compound, space group, system, expt., functional, remark, calculated smallest direct gap [eV]
BaPb2Sn3O9, "P4/mmm, tetragonal", +3% isotropic strain within the (001) plane, -, DFT-PBEsol, doubtful: the gap is so narrow that the bands may be crossed or inverted, 0.408
zircon-type LuVO4, I41/amd, -, band gap 3.8 eV (single crystal), DFT-PBE, -, 2.904
γ-Sn3N4, -, -, "band gap 1.55 eV (γ, spinel)", DFT (LDA), -, 0.304
Zn6SeTe5, "P3m1, trigonal", uniaxial [1-100] strain of +2%, -, HSE06@PBE, -, 1.460
CaCO3, "Pnma, orthorhombic", "ε_biax = +1.6% in the (001) plane, all other strains zero", -, HSE06@PBE, -, 7.044
YSc2N3, "P4/mmm, tetragonal", "ε_biax = +1.5% in the (100) plane, all other strains zero", -, SCAN, -, 0.302
InGaO3, "P63/mmc, hexagonal", -, "InGaO3 (β-Ga2O3 type, C2/m): band gap 3.3 eV (approximate)", DFT-PBEsol, -, 1.602
Li4ZrCO6, "C2, monoclinic", in the Li4TiCO6 lattice, -, PBE0, -, 6.921
SnZnO2, Pm, at 2 GPa, -, DFT-HSE06, "doubtful: the step to a band edge, which was taken from another method's bands, may not hold here", 1.056
InGa3Te2Se2, "P3m1, trigonal", uniaxial [0001] strain of +2%, -, HSE06@PBE, -, 0.537
Na3Cu5O4, "Cm, monoclinic", -2.4% isotropic strain within the (001) plane, -, GW (G0W0 from PBE), -, 1.835
Cd3ZnS2Se2, "Cmm2, orthorhombic", -, -, DFT-PBEsol, -, 0.816